## monoclinic Hf$_2$NbSnS$_8$ (P2/m, no. 10), 2D form, 1L
rVV10 results
average DOS within approximately ±0.2 eV of the Fermi level: 0.282 states/eV per atom

## triclinic NaTePO$_5$ (P$\bar{1}$, no. 2), substitutional F impurity at the O site (site 5 of 5), 1 in every 20 substituted
r2SCAN0 results
theoretical electronic gap between occupied and empty levels: 2.665 eV
M$_{tot}$ per cell: 1 μB
maximum spin magnetic moment on a single atom: 0.191 μB

## D0c Pt$_3$Al, substitutional Mo impurity at the Al site, 1 in every 8 substituted
r2SCAN results
ΔE$_{sub}$: 1.85 eV

## trigonal HgGaTeI (P3m1, no. 156), 2D form, 3L
rVV10 results
remark: doubtful
ionization energy: 4.38 eV